1. CuAl2S3I in Cm, +4.5% uniaxial strain along [100]: hybrid DFT (HSE06) longest I bond length in the first coordination shell 2.729 Å, average transverse strain -0.793 %
2. Bi2InS4I in C2/m, -1.5% biaxial strain in the (001) plane: DFT (r2SCAN) longest I bond length in the first coordination shell 4.140 Å, ε_zz (z normal to the (001) plane) 1.291 %
3. ScBr2I in C2/m, +1.2% biaxial strain in the (001) plane: HSE06+D3 longest I bond length in the first coordination shell 2.887 Å, ε_zz (z normal to the (001) plane) -0.534 %